Task: estimate the DFT-r2SCAN result for ScHfCo4 (space group No. 216).
Answer: states at the Fermi level per eV per atom of its element (Sc 3d) 0.54, states at the Fermi level per eV per atom of its element (Hf 5d) 0.61 and states at the Fermi level per eV per atom of its element (Co 3d) 0.88

Task: estimate the DFT-r2SCAN result for Zr3CoGa (space group No. 12).
Answer: states at the Fermi level per eV per atom of its element (Zr 4d) 1.09, states at the Fermi level per eV per atom of its element (Co 3d) 0.59, states at the Fermi level per eV per atom of its element (Ga 4s) 0.036 and states at the Fermi level per eV per atom of its element (Ga 4p) 0.24

Task: estimate the DFT-r2SCAN result for ScCu4ZnGa2 (space group No. 166).
Answer: states at the Fermi level per eV per atom of its element (Sc 3d) 1.10, states at the Fermi level per eV per atom of its element (Cu 3d) 0.12, states at the Fermi level per eV per atom of its element (Zn 3d) 0.012, states at the Fermi level per eV per atom of its element (Ga 4s) 0.033 and states at the Fermi level per eV per atom of its element (Ga 4p) 0.54

Task: estimate the DFT-r2SCAN result for Ca3PtSn3 (space group No. 12).
Answer: states at the Fermi level per eV per atom of its element (Ca 3d) 0.22, states at the Fermi level per eV per atom of its element (Pt 5d) 0.23, states at the Fermi level per eV per atom of its element (Sn 5s) 0.018 and states at the Fermi level per eV per atom of its element (Sn 5p) 0.30

Task: estimate the DFT-r2SCAN result for Sc3As2 (space group No. 83).
Answer: states at the Fermi level per eV per atom of its element (Sc 3d) 0.99, states at the Fermi level per eV per atom of its element (As 4s) 0.005 and states at the Fermi level per eV per atom of its element (As 4p) 0.054

Task: estimate the r²SCAN+rVV10 result for BaRhBi (space group C2/m).
Answer: states at the Fermi level per eV per atom of its element (Ba 5d) 0.17, states at the Fermi level per eV per atom of its element (Rh 4d) 0.46, states at the Fermi level per eV per atom of its element (Bi 6s) 0.023 and states at the Fermi level per eV per atom of its element (Bi 6p) 0.41

Task: estimate the DFT-r2SCAN result for LaMgIn (space group No. 189).
Answer: states at the Fermi level per eV per atom of its element (La 5d) 0.23, states at the Fermi level per eV per atom of its element (La 4f) 0.023, states at the Fermi level per eV per atom of its element (In 5s) 0.001 and states at the Fermi level per eV per atom of its element (In 5p) 0.11

Task: estimate the DFT-r2SCAN result for Zn2In2Ga15 (space group No. 166).
Answer: states at the Fermi level per eV per atom of its element (Zn 3d) 0.011, states at the Fermi level per eV per atom of its element (In 5s) 0.14, states at the Fermi level per eV per atom of its element (In 5p) 0.30, states at the Fermi level per eV per atom of its element (Ga 4s) 0.094 and states at the Fermi level per eV per atom of its element (Ga 4p) 0.32

Q: What does DFT-r2SCAN give for RhPt5In2 (space group No. 55)?
A: The states at the Fermi level per eV per atom of its element (Rh 4d) is 1.57, the states at the Fermi level per eV per atom of its element (Pt 5d) is 0.79, the states at the Fermi level per eV per atom of its element (In 5s) is 0.17 and the states at the Fermi level per eV per atom of its element (In 5p) is 0.11.

Task: estimate the DFT-r2SCAN result for LaMg4Ge2 (space group No. 136).
Answer: states at the Fermi level per eV per atom of its element (La 5d) 0.87, states at the Fermi level per eV per atom of its element (La 4f) 0.078, states at the Fermi level per eV per atom of its element (Ge 4s) 0.021 and states at the Fermi level per eV per atom of its element (Ge 4p) 0.15

Task: estimate the DFT-r2SCAN result for Fe7Ge4 (space group No. 187).
Answer: states at the Fermi level per eV per atom of its element (Fe 3d) 0.54, states at the Fermi level per eV per atom of its element (Ge 4s) 0.036 and states at the Fermi level per eV per atom of its element (Ge 4p) 0.19

Task: estimate the DFT-r2SCAN result for La6Mg5Ag (space group Cmmm).
Answer: states at the Fermi level per eV per atom of its element (La 5d) 1.43, states at the Fermi level per eV per atom of its element (La 4f) 0.10 and states at the Fermi level per eV per atom of its element (Ag 4d) 0.098

Q: What does DFT-r2SCAN give for Ca2Ru3RhSi4 (space group No. 115)?
A: The states at the Fermi level per eV per atom of its element (Ca 3d) is 0.40, the states at the Fermi level per eV per atom of its element (Ru 4d) is 0.60, the states at the Fermi level per eV per atom of its element (Rh 4d) is 0.26 and the states at the Fermi level per eV per atom of its element (Si 3p) is 0.24.

Q: What does DFT-r2SCAN give for CaCuZnGa2 (space group No. 119)?
A: The states at the Fermi level per eV per atom of its element (Ca 3d) is 0.41, the states at the Fermi level per eV per atom of its element (Cu 3d) is 0.13, the states at the Fermi level per eV per atom of its element (Zn 3d) is 0.017, the states at the Fermi level per eV per atom of its element (Ga 4s) is 0.050 and the states at the Fermi level per eV per atom of its element (Ga 4p) is 0.55.

Q: What does DFT-r2SCAN give for WMoCo (space group No. 70)?
A: The states at the Fermi level per eV per atom of its element (W 5d) is 0.56, the states at the Fermi level per eV per atom of its element (Mo 4d) is 0.68 and the states at the Fermi level per eV per atom of its element (Co 3d) is 0.64.

Task: estimate the DFT-r2SCAN result for Ca2Pd4Ge3Si (space group No. 115).
Answer: states at the Fermi level per eV per atom of its element (Ca 3d) 0.36, states at the Fermi level per eV per atom of its element (Pd 4d) 0.28, states at the Fermi level per eV per atom of its element (Ge 4s) 0.052, states at the Fermi level per eV per atom of its element (Ge 4p) 0.52 and states at the Fermi level per eV per atom of its element (Si 3p) 0.36